DFT results

| Formula | Symmetry | System | Method | Remark | Result |
|---|---|---|---|---|---|
| VPt5Ge | P4/mmm | - | r2SCAN + SOC | - | Ge orbital moment for magnetization along the c axis -0.003 Bohr magnetons; orbital contribution to the Ge magnetic moment with spins oriented along the a axis 0.000 Bohr magnetons |
| orthorhombic V3SiC | Pnma | - | DFT (r2SCAN) | - | energy of the lowest plasmon mode 21.44 eV; hyperbolic spectral bandwidth Δ(ħω) 0.00 eV |
| Sr5TaN4F2 | Amm2 | - | DFT (r2SCAN) | - | conduction-band effective mass along c 0.92 m0; b-axis electron effective mass 0.99 m0; effective mass of electrons along the crystallographic a axis 3.7 m0 |
| trigonal CaSr2Se3 | P-3m1 | holes | HSE06 + SOC | - | Seebeck coefficient at 600 K and a carrier concentration of 1e+21 cm⁻³ 64 uV/K |
| Ba2OTe | P4/nmm | - | r2SCAN + SOC | - | intrinsic thermopower at 900 K with a scattering rate proportional to the density of states -1072 uV/K |
| orthorhombic IrMn5 | Amm2 | - | r2SCAN + SOC | - | MCA constant 2.32 MJ/m³; magneto-crystalline anisotropy energy E_MCA 0.25 meV per magnetic atom |
| Ta2FeB2 | Immm | - | r2SCAN + SOC | - | Ta orbital magnetic moment (spin quantization axis along b) 0.002 Bohr magnetons; B orbital magnetic moment (spin quantization axis along b) 0.000 Bohr magnetons; orbital contribution to the Ta magnetic moment with spins oriented along the a axis 0.009 Bohr magnetons; orbital contribution to the B magnetic moment with spins oriented along the a axis -0.003 Bohr magnetons |
| tetragonal Ga2AuPd7 | I4/mmm | 197Au Mössbauer spectrum | DFT (r2SCAN) | - | Au Mössbauer ΔE_Q 0.05 mm/s |
| triclinic OsAgAc2O8 | P-1 | 189Os Mössbauer spectrum | DFT (r2SCAN) | - | Os quadrupole coupling constant 17.69 mm/s; electric field gradient V_zz at Os 24.8 ×10²¹ V/m²; quadrupole asymmetry parameter for osmium 0.40 |
| Y4InS2 | Cmcm | - | r2SCAN+rVV10 | - | number of interstitial electrons per formula unit 0.18 |
| monoclinic ZnCu2SiTe2Se2 | C2 | - | DFT (r2SCAN) | - | one-dimensional r.m.s. amplitude of vibration of copper atoms at 298 K 0.126 Å; one-dimensional r.m.s. amplitude of vibration of zinc atoms at 298 K 0.117 Å; one-dimensional r.m.s. amplitude of vibration of silicon atoms at 298 K 0.092 Å; one-dimensional r.m.s. amplitude of vibration of tellurium atoms at 298 K 0.096 Å; one-dimensional r.m.s. amplitude of vibration of selenium atoms at 298 K 0.097 Å |
| glassy Sb55Te45 | - | - | r2SCAN with HSE06's shift | a learned potential made the glass; this method failed a lab check: Tauc gap, between like materials | calculated Tauc band gap 0.404 eV |